rev-vdW-DF2 run on orthorhombic GeSn2C2 (Imm2, no. 44) finished: crystallographic density Dx = 6.274 g/cm³, mean distance to the closest neighbouring atom = 2.124 Å, lattice constant a = 2.989 Å, b lattice parameter = 3.020 Å, c = 39.19 Å, average distance from the Sn site to its first coordination shell = 2.544 Å
DFT-PBEsol run on La3YTi4O12 (Im-3m) finished: crystallographic density Dx = 6.268 g/cm³, mean distance to the closest neighbouring atom = 2.105 Å, lattice constant a = 7.781 Å, mean distance between the titanium site and the 6 closest atoms = 1.945 Å
DFT-PBEsol run on monoclinic Y3Sc2GaN6 (Cm, no. 8) finished: crystallographic density Dx = 5.634 g/cm³, mean distance to the closest neighbouring atom = 2.233 Å, lattice constant a = 16.80 Å, b lattice parameter = 3.262 Å, c = 5.782 Å, ∠(a, c) of the conventional cell = 108.3 degrees
DFT-PBEsol run on Sc4C3N (Pm-3m) finished: crystallographic density Dx = 3.949 g/cm³, mean distance to the closest neighbouring atom = 2.295 Å, lattice constant a = 4.589 Å, mean distance between the scandium site and the 6 closest atoms = 2.295 Å
DFT-PBEsol run on cubic InSn (Pm-3m, no. 221) finished: crystallographic density Dx = 7.484 g/cm³, mean distance to the closest neighbouring atom = 3.229 Å, lattice constant a = 3.728 Å, minimum Sn–neighbor distance d_min = 3.229 Å
PBE+D3(BJ) run on trigonal In3GaTe4 (P3m1, no. 156) finished: crystallographic density Dx = 5.690 g/cm³, mean distance to the closest neighbouring atom = 2.761 Å, lattice constant a = 4.261 Å, c = 17.16 Å, mean distance between the tellurium site and the 3 closest atoms = 2.819 Å
DFT-PBEsol run on tetragonal Sr2PbTiO6 (P4/mmm, no. 123) finished: crystallographic density Dx = 6.483 g/cm³, mean distance to the closest neighbouring atom = 2.138 Å, lattice constant a = 4.079 Å, c = 8.102 Å, mean distance between the lead site and the 6 closest atoms = 2.083 Å
DFT-PBE run on γ-AgI, (001) biaxial strain, ε = -3% finished: crystallographic density Dx = 5.441 g/cm³, mean distance to the closest neighbouring atom = 2.859 Å, shortest I–neighbor distance in the first coordination shell = 2.859 Å, longest I bond length in the first coordination shell = 2.859 Å, out-of-plane strain ε⊥ for the (001) orientation = 4.607 % [experiment: unstrained AgI (miersite (α), F-43m): density = 5.683 g/cm³ (303 K)]